First-principles data

crystal & symmetry & case & theory & remark & result \\
\hline
(100)-oriented tetragonal Na2TlPS4 surface & I-42m, #121 & 3.5 Å film & HSE06 hybrid DFT & - & ionization potential 6.14 eV \\
Na2BaMgP2O8 & P-3 & S substituting for O (5-fold site), 1 in 24 & r²SCAN+D4 & - & calculated largest eigenvalue gap in the neighborhood of the Fermi level 5.244 eV; calculated E_LUMO − E_HOMO 5.244 eV \\
trigonal Y3PBi2 & P-3m1, #164 & neutral antisite P on the Bi sublattice (P_{Bi}), 24-atom cell, from the pure elements & vdW-DF-cx & doubtful: it includes the strain energy of another functional's geometry & defect formation energy -0.90 eV \\
(11-20)-oriented hexagonal Mg5Zn surface & P-6m2, #187 & 9.4 Å film & DFT (PBEsol) & doubtful & DOS within ~0.2 eV of EF 0.457 states/eV per atom \\
(110)-oriented tetragonal IrRh2Pt surface & P4/mmm, #123 & 9.6 Å film & HSE06 hybrid DFT & - & calculated energy band gap 0.00 eV \\
(11-20)-oriented rhombohedral Nb2CSb surface & R-3m, #166 & 9.8 Å film & PET-MAD-S 1.6 (machine-learned potential) & - & surface energy γ 1.89 J/m² \\
CaPtSi & P213 & - & HSE06 hybrid DFT & doubtful: it includes the strain energy of another functional's geometry & formation enthalpy -1.05 eV/atom \\
(11-20)-oriented WC-type RuB surface & - & 9.9 Å film & SevenNet-0 (machine-learned potential) & - & surface energy γ 2.40 J/m² \\
TiNbPdZn & P4mm & (110) surface, 4.0 Å film & MVS & doubtful & DOS within ~0.2 eV of EF 0.921 states/eV per atom \\
(110)-oriented tetragonal MgSc2Hf surface & P4/mmm, #123 & 9.0 Å film & r²SCAN+SOC & - & DOS within ~0.2 eV of EF 1.039 states/eV per atom \\
cubic Sr3Nb4O12 & Im-3, #204 & neutral antisite Sr on the Nb sublattice (Sr_{Nb}), 38-atom cell & r2SCAN meta-GGA & - & average nearest-neighbor outward relaxation at the defect site 0.278 Å; maximum host-atom displacement 0.663 Å \\
monoclinic NbV2Ga2 & C2/m, #12 & - & DFT (PBEsol) & - & DOS within ~0.2 eV of EF 0.579 states/eV per atom; modulus of rigidity (Hill average) 70.32 GPa; isotropic Young's modulus in the Voigt–Reuss–Hill (VRH) scheme 184.5 GPa; Poisson's ratio (Voigt–Reuss–Hill average) 0.312; longitudinal sound speed in the polycrystalline material 5.818 km s⁻¹; S-wave velocity of the polycrystalline material 3.042 km s⁻¹ \\
monoclinic Cd4Zn2Se5Te & Cm, #8 & - & HLE17 & - & calculated largest eigenvalue gap in the neighborhood of the Fermi level 1.482 eV; calculated E_LUMO − E_HOMO 1.482 eV \\
Ba4Sr3CaBi4 & I-42m & - & PET-OMat-S (machine-learned potential) & - & modulus of rigidity (Hill average) 12.30 GPa; isotropic Young's modulus in the Voigt–Reuss–Hill (VRH) scheme 30.97 GPa; maximum phonon frequency at Γ (simulation cell) 149.5 cm⁻¹; Poisson's ratio (Voigt–Reuss–Hill average) 0.258; longitudinal sound speed in the polycrystalline material 2.631 km s⁻¹; S-wave velocity of the polycrystalline material 1.501 km s⁻¹ \\
stannite CuZn2InS4 & I-42m, #121 & Zn-site Hg (Hg_{Zn}), 1 in 8 & DFT (PBEsol) & - & substitutional energy 1.32 eV \\
orthorhombic VW3N4 & Imm2, #44 & - & r²SCAN+SOC & - & DOS within ~0.2 eV of EF 0.510 states/eV per atom \\
tetragonal Co2HfSi2 & I4/mmm, #139 & Co-site Ag (Ag_{Co}), 1 in 10 & r2SCAN meta-GGA & - & DOS within ~0.4 eV of EF 0.530 states/eV per atom \\
TiMo3Te8 & P-6m2 & neutral Mo vacancy (site 2 of 2), 36-atom cell & r²SCAN+rVV10 & - & DOS within ~0.4 eV of EF 0.501 states/eV per atom \\
ZrCuGeAs & P4/nmm & (100) surface, 5.5 Å film & optPBE-vdW & - & DOS within ~0.2 eV of EF 0.743 states/eV per atom \\
rhombohedral Sn2HfSiO6 & R3, #146 & sheet, 1 layer & HSEsol & - & calculated energy band gap 4.72 eV \\
trigonal BaSbAs & P3m1, #156 & - & DFT-LDA & - & DOS within ~0.2 eV of EF 0.185 states/eV per atom; average band velocity magnitude at EF 5.872 10⁵ m/s \\
Ti2Co3Al3 & P4mm & neutral Co vacancy (next to 2 Al, 6 Co and 4 Ti), 32-atom cell, from the pure elements & r2SCAN meta-GGA & - & defect formation energy 1.32 eV \\
monoclinic SnGeSe4 & Pc, #7 & neutral interstitial Ge (Ge_{i}), 36-atom cell & MS-B86bl & - & calculated largest eigenvalue gap in the neighborhood of the Fermi level 1.284 eV; calculated E_LUMO − E_HOMO 1.284 eV \\
tetragonal Na5CuN2 & I4/mmm, #139 & - & vdW-DF-cx & doubtful: it includes the strain energy of another functional's geometry & excess enthalpy over a mechanical mixture of Pm-3m Cu3N and Pm-3m Na3N -75.19 meV per atom \\